Computed values

With HSE06+D3, we obtain for Mg4CdTe5 (I-4) a formation energy of -0.87 eV per atom.
With r²SCAN+rVV10, we obtain for monoclinic CsLa₂AgTe₄ (P2₁/c) a formation energy of -1.46 eV per atom.
With HSE06 hybrid DFT, we obtain for monoclinic ThHf₂O₆ (P2₁/c) a formation energy of -3.67 eV per atom.
Calculations on monoclinic lanthanum oxyorthosilicate (La₂SiO₅) (C2/c) with r2SCAN meta-GGA yield a formation energy of -3.59 eV per atom.
Calculations on tetragonal LiBaMgGaSiN₄ (I4̄) with r²SCAN+rVV10 yield a formation energy of -1.06 eV per atom.
With r2SCAN meta-GGA, we obtain for ScRhZrRuTe2 (P21/m) a formation energy of -0.76 eV per atom.
With HSE06+D3, we obtain for rhombohedral indium fluoride (InF₃) (R3̄c) a formation energy of -2.65 eV per atom. In experiments on it, the formation enthalpy is -1189 kJ/mol.
Calculations on RuGaAl (P4/nmm) with r2SCAN meta-GGA yield a formation energy of -0.56 eV per atom.